amorphous SiOCN with 11% H (modelled as Si40O40N18C10H14), reaction Si-N + H2S → Si-SH + H-N of one molecule with one Si-N bond, at one 1.74 Å bond picked as typical, with the attacked Si bonded to 3 O and 1 N, and the leaving N to 1 H and 2 Si at angles of 107° and 139° to the bond, at the transition state by r2SCAN+rVV10 (remark: the glass is a bond-switching model; the attacked bond doesn't fully break) => imaginary wavenumber with the rest of the glass held still 1129 cm-1, distance from the attacked Si to the leaving N 1.91 Å, distance from the attacked Si to the molecule's S 2.39 Å, distance from the molecule's S to the transferred H 1.62 Å, distance from the leaving N to the transferred H 1.38 Å